DFT results

At the r2SCAN+rVV10 level, the reaction aniline → NHPh* + H* (by N-H scission, with the H going to the surface's N) on clean (100)-oriented TiN surface (simulation cell cross-section 1.16 nm²) shows a transition-state Bader charge of the reacting Ti atom of 1.88 e and a transition-state Bader charge of the reacting H atom of 0.48 e.